Computed values

According to HSE06, Hf3Ti2C2N3 (010) (space group Imm2, #44) (8.9 Å thick film) (remark: doubtful) has a density of states within about 0.2 eV of the Fermi level of 0.174 states/eV per atom.